DFT results

When SnCu₂ (P3̄m1, trigonal) is calculated with DFT-r2SCAN, the formation energy from the elements is 0.2 eV/atom. We ran DFT-r2SCAN on Al4N2PAs (R3m) and found that its formation energy from the elements is -0.7 eV/atom.